- LaSO (Cmce), (110) surface, 10.7 Å film: r2SCAN E_surf 1.0 J/m2